Q: What does r²SCAN give for the (111) facet of lithium oxide (No. 225) (outermost layer Li, subsurface O)?
A: The average surface stress (fxx + fyy)/2 (positive in tension) is 1.7 N/m.

Q: What does r²SCAN+U give for the (110) facet of monoclinic lithium hexafluorotitanate(III) (outermost layer F (out of 4 F), subsurface Li, from the bulk band edges)?
A: The EA is 2.74 eV.

Q: What does r²SCAN with HSE06 band edges give for silicon replacing boron in lanthanum calcium oxyborate (No. 8) (4b position, fractional coordinates 0.31, 0.2, 0.76, optimal growth conditions for forming the defect)?
A: The formation energy (charge +1, Fermi level at VBM) is -2.29 eV and the formation energy (charge -1, Fermi level at VBM) is 6.65 eV.

Task: estimate the r²SCAN+rVV10 result for Ti₂CF₂ (No. 164).
Answer: monolayer strain on release from the crystal -0.2 %, repeat distance per layer in the bulk 6.94 Å and minimum interatomic separation between neighbouring layers 2.83 Å